First-principles data

compound	symmetry	system	theory	result
Ba1 Se4 Ti1 Zn1	P4/nbm	-	r²SCAN+rVV10	specific heat at constant volume at 298 K 0.291 J/g·K
Au1 Sc1 Te2	P4̄2₁m	-	r²SCAN and r²SCAN+rVV10	largest ωLO among the polar modes 233 cm^-1
cubic K₂MnF₆	-	-	r²SCAN+U and HSE06	optical permittivity ε_opt 2.13; ionic part of the relative permittivity 3.22; index of refraction 1.46; birefringence 0.000; normal-incidence reflectivity from ε∞ 0.035; αel 8.75 Å³ per formula unit
3R-CuInO₂	-	-	r2SCAN	dimensionless Fröhlich coupling strength for electrons 0.853; polaron binding energy E_pol (electron) 52 meV; effective mass of the electron polaron 0.59 m0; hole Fröhlich parameter αh 2.38; hole polaron stabilization energy 151 meV; hole-polaron mass m_pol 5.2 m0
S2 Tb1	P2₁/c	-	r2SCAN	dNN(S–S) 2.14 Å; NN Tb–S separation 2.77 Å
Mg2NF	I41/amd	at 600 K	r2SCAN	cutoff frequency for 50% of the phonon heat transport 88 cm^-1; cutoff frequency for 90% of the phonon heat transport 339 cm^-1
LiZnP	F-43m	-	r2SCAN	phonon cutoff frequency 427 cm^-1; maximum longitudinal phonon frequency at the Gamma point 427 cm^-1; average phonon frequency ⟨ω⟩ 256 cm^-1; first-moment Debye temperature 492 K; largest phonon band gap 61 cm^-1; energy of zero-point lattice vibrations 47.7 meV atom⁻¹
cubic double perovskite Sr₂AlTaO₆	-	-	r2SCAN	specific heat (300 K) 0.408 J/g·K